{"formula": "CuH2", "sg": "P42/mnm", "xc": "PBE+D3", "remark": "doubtful: it relaxed to a cell whose proportions differ from the given one's by over 8%", "DOS within ~0.2 eV of E_F [states/eV per atom]": 0.159}
{"formula": "2H-CuInO2", "sg": "P63/mmc", "case": "+0.8% biaxial strain in the (11-20) plane", "xc": "PBE", "computed smallest valence-to-conduction band gap at the same k-point [eV]": 0.522}
{"formula": "orthorhombic Ge2N2O", "sg": "Cmc2_1", "case": "+1.6% biaxial strain in the (001) plane, other dimensions held", "xc": "PBEsol", "distance from Ge to its farthest first-shell neighbor [angstrom]": 1.845}
{"formula": "tetragonal SrPbHfTiO6", "sg": "I-4", "case": "+1% biaxial strain in the (100) plane", "xc": "PBE", "strain energy E_s [meV atom⁻¹]": 1.931, "avg. in-plane stress (+ = tension) [GPa]": 2.132}